First-principles data

BeMgSe$_{2}$ (space group P$\bar{4}$m2) | RPA@r²SCAN (remark: doubtful: the cell and its end members may not have kept one structure) | excess enthalpy over a mechanical mixture of F$\bar{4}$3m MgSe and F$\bar{4}$3m BeSe: 79.83 meV per atom